Computed values

SiHCl$_3$/Si-terminated NbSi$_2$(10$\bar{1}$2) with an F precoverage of 11.7 nm⁻², supercell area of 1.53 nm² by rev-vdW-DF2 (remark: the surface itself rearranges; the layer rearranges into a lower form than its reference; may include a further rebuilding of the surface) → longest Cl–Si bond in the adsorbed species 2.06 Å, adsorbate Si–H bond length 1.48 Å